Calculated properties

Within DD-PBE0, Al$_5$GaN$_5$As (P1) (+2.4% (001) biaxial strain, out-of-plane dimension fixed) is found to have a calculated direct gap E$_g$,dir of 1.991 eV.